Simulation summary

With HSE06, we obtain for Cd3BaTe4 (P4/mmm, No. 123) a computed E_gap of 0.00 eV.
Calculations on Co6N (P-31m, No. 162) with LDA yield a computed E_gap of 0.00 eV.